Computed values

barium strontium zinc oxide (BaSr2Zn3O6) [#5]
functional: rigid-ion Morse (force field)
Voigt–Reuss–Hill shear modulus: 27.32 GPa
Young's modulus (Voigt–Reuss–Hill average): 73.52 GPa
highest zone-center phonon frequency of the computed cell: 737.6 cm⁻¹
ΔE_mix vs. P3121 BaZnO2 and P3121 SrZnO2: -0.732 meV atom⁻¹
Poisson's ratio (Voigt–Reuss–Hill average): 0.345
polycrystalline P-wave velocity: 4.685 km/s

Th2NBiO [#119]
functional: MACE-MPA-0 (machine-learned potential)
Voigt–Reuss–Hill shear modulus: 45.13 GPa
Young's modulus (Voigt–Reuss–Hill average): 116.3 GPa
C11: 172.2 GPa
C12: 68.31 GPa
C13: 48.23 GPa
C33: 153.7 GPa